Calculated properties

CoNiSi₄ (R3̄m, rhombohedral), neutral vacant cobalt site (Va_Co), 24-atom cell, from the pure elements by vdW-DF-cx (remark: doubtful: it includes the strain energy of another functional's geometry) → E_form 2.85 eV
W2Mo2Ge3Si5 (Pm), neutral H interstitial, 24-atom cell, from the pure elements by PET-OMat-S (machine-learned potential) → E_form 1.14 eV
ordered Sn₀.₁₂₅Si₀.₈₇₅C (Cm, monoclinic), neutral vacant carbon site (Va_C) (site 5 of 8), 32-atom cell, from the pure elements by PBEsol → E_form 4.06 eV
ordered Hf₀.₅Zr₀.₅O₂ (P2₁/m, monoclinic), neutral zirconium on the hafnium site (Zr_Hf), 24-atom cell, from the pure elements by SevenNet-l3i5 (machine-learned potential) → E_form 0.58 eV
GaAlN2 (P3m1), neutral Ga vacancy (site 1 of 2), 32-atom cell, from the pure elements by LDA (remark: doubtful: it includes the strain energy of another functional's geometry) → E_form 7.74 eV
Zr₂N (P4₂/mnm, tetragonal), neutral vacant nitrogen site (Va_N), 24-atom cell, Zr-rich by TPSS (remark: doubtful: it includes the strain energy of another functional's geometry) → E_form 0.35 eV
HfSnSSe₃ (P3m1, trigonal), neutral sulfur on the hafnium site (S_Hf), 24-atom cell, from the pure elements by r2SCAN+D3(BJ) → E_form 6.21 eV
Pb₇S₆Se (C2/m, monoclinic), neutral native sulfur interstitial (Sᵢ), 28-atom cell, from the pure elements by PBE → E_form 1.39 eV